According to PBEsol, a neutral missing K atom (site 2 of 2) in K3TaNb2O9 (potassium tantalum niobium oxide) in No. 38 (supercell size: 30 atoms) (remark: doubtful) has a net spin moment of the cell of 0.281 μB and a largest spin moment on one atom of 0.025 μB.

According to PBEsol, the (11-20) surface plane of CrMnTe2 (chromium manganese telluride) in No. 164 (4.1 Å thick film) has a surface energy of 0.49 J/m2.

At the PBEsol level, intermetallic MnFe in No. 123 (remark: doubtful) shows a density of states within about 0.2 eV of the Fermi level of 1.466 states/eV per atom and a mean Fermi velocity of 3.285 10⁵ m/s.

According to PBEsol, a substitutional In impurity at the Si site in ordered Si0.5Ge0.5 in No. 156 (1 of 18 replaced) (remark: doubtful) has a substitution energy of 0.78 eV.

At the revPBE level, Sb substituting for Mo (site 1 of 2) in NbWMo2S8 in Pmm2 (1 in 4) shows a density of states within about 0.4 eV of the Fermi level of 0.205 states/eV per atom.

According to r2SCAN+rVV10, Re3MoTe8 in Pm (remark: doubtful: it includes the strain energy of another functional's geometry) has a formation energy of -0.05 eV/atom.

According to PBE, the (010) surface plane of intermetallic MnFe3 in No. 65 (6.0 Å thick film) (remark: doubtful) has a mean distance to the nearest neighbour of 2.436 Å, a distance between the film's outermost nuclei of 4.045 Å and a shortest distance between two atoms of 2.429 Å.

At the PBEsol level, Sr in Im-3m shows a calculated band gap of 0.00 eV. Experimentally, Sr (phase not stated) has a band gap of 0 eV (metallic, no gap).

According to PBEsol, the (110) surface plane of NbTe4 (niobium telluride) in No. 124 (9.2 Å thick film) has a mean distance to the nearest neighbour of 2.819 Å, a distance between the film's outermost nuclei of 8.376 Å and a shortest distance between two atoms of 2.793 Å.

At the PBEsol level, a neutral Al vacancy in InAlO2 in P63/mmc (32-atom cell) (remark: doubtful: the moment doesn't fit the electron count, so bands are partly filled on this k-mesh) shows a net spin moment of the cell of 1.5 μB and a largest spin moment on one atom of 0.157 μB.

At the MACE-MPA-0 (machine-learned potential) level, a neutral missing B atom in AlBP2 in No. 160 (28-atom supercell, elemental reference states) shows a formation energy of -0.01 eV.

At the PBEsol level, a substitutional Ta impurity at the Th site in ThCr2Si2 (thorium chromium silicide) in No. 139 (1 of 5 replaced) shows a substitution energy of 2.55 eV.

At the PET-OMat-S (machine-learned potential) level, ordered InP0.2As0.8 in No. 160 shows a lowest optical phonon at the zone centre (negative if imaginary) of 32.04 cm⁻¹.

According to LDA, intermetallic Fe4CoNi3 in No. 65 (remark: doubtful: it includes the strain energy of another functional's geometry) has a formation energy of 0.00 eV/atom.

According to PBEsol, chalcopyrite AgInSe2 has a lattice constant a of 6.063 Å and a lattice constant c of 11.89 Å. Experimentally, it has a = 6.102, c = 11.69 Å (chalcopyrite, 298 K).

At the revTPSS level, TaMoS3Se in No. 156 (remark: doubtful) shows a density of states within about 0.4 eV of the Fermi level of 0.341 states/eV per atom.

At the r2SCAN level, β-TaNO in P21/c shows a calculated widest gap near the Fermi level of 2.320 eV and a calculated gap between filled and empty levels of 2.320 eV. Measurements on it find a band gap of 2.4 eV.

At the PBEsol level, neutral Se on the S site (site 1 of 3) in ordered CdS0.75Se0.25 in No. 156 (32-atom supercell, elemental reference states) shows a formation energy of 0.18 eV.

At the PET-OMat-S (machine-learned potential) level, intermetallic Ru2CoSn in No. 225 shows a volume of 14.8 Å³/atom.

At the PBE level, VNbO4 (vanadium niobium oxide) in No. 113 shows a lattice constant a of 4.723 Å, a lattice constant c of 5.979 Å, a density of 5.176 g/cm³, a mean distance to the nearest neighbour of 1.983 Å and a shortest distance between two atoms of 1.962 Å.

According to LDA, the (110) surface of NiCuAl in F-43m (7.9 Å film) has a density of states within about 0.2 eV of the Fermi level of 0.546 states/eV per atom.

At the PBE level, a film, in (001) orientation, of HfVGe (hafnium vanadium germanide) (slab thickness of about 7 Å, indexed in the ordered cell, Ge atoms nearest the surface replaced with Ga) shows a density of states within about 0.2 eV of the Fermi level of 0.678 states/eV per atom.

At the LDA level, the (001) surface plane of intermetallic W2Ag in No. 69 (6.9 Å thick film) shows a density of states within about 0.2 eV of the Fermi level of 0.907 states/eV per atom.

At the HSE06@PBE level, anatase-type ZrO2 in No. 141 shows a calculated band gap of 5.83 eV. As measured, ZrO2 (phase not stated) has a band gap of 5.6 eV (nominal reported gap).